Calculated properties

## cadmium germanium nitride (CdGeN$_{2}$) [I$\bar{4}$2d, #122]
HSEsol results
computed band gap: 2.12 eV

## SrCaS2 [P4/mmm]
hybrid DFT (HSE06) results
computed band gap: 3.41 eV

## Sc$_{4}$N$_{2}$S$_{3}$ [C2/m, #12]
hybrid DFT (HSE06) results
computed band gap: 2.39 eV

## LiScIr$_{2}$ [Fm$\bar{3}$m, #225]
DFT (r2SCAN) results
computed band gap: 0.00 eV

## LaEuO$_{3}$ [Pnma, #62]
DFT (r2SCAN) results
computed band gap: 0.42 eV

## Li5NiSb2 [P-6m2]
DFT (r2SCAN) results
computed band gap: 0.00 eV

## beta-strontium bromide
hybrid DFT (HSE06) results
computed band gap: 5.39 eV

## magnesium iodide (MgI$_{2}$) [Fd$\bar{3}$m, #227]
hybrid DFT (HSE06) results
computed band gap: 4.22 eV

## NbO2 [Pbca]
DFT (r2SCAN) results
computed band gap: 0.00 eV
observed: NbO2 (I41/a): band gap = 0.88 eV

## sulfur tetrachloride (SCl$_{4}$) [P$\bar{1}$, #2]
r2SCAN+D4 results
computed band gap: 2.63 eV

## ZnBe$_{2}$N$_{2}$ [I$\bar{4}$m2, #119]
hybrid DFT (HSE06) results
computed band gap: 2.68 eV

## Sn2P2Se6 [P21/c]
r2SCAN+rVV10 results
computed band gap: 1.36 eV
observed: band gap = 1.73 eV (single crystal)